When Rh<sub>2</sub>Pt<sub>3</sub>Ga (space group C2/m) is calculated with r2SCAN meta-GGA, the E<sub>f</sub> is -0.23 eV atom⁻¹.

We ran r2SCAN meta-GGA on Lu<sub>2</sub>MgNiCd (space group Cmcm) and found that its ρ<sub>calc</sub> is 8.33 g cm⁻³, its ΔE vs. competing phases is 50 meV/atom, its atomisation energy per atom is 3.49 eV atom⁻¹ and its N(E<sub>F</sub>) is 0.46 per eV per atom.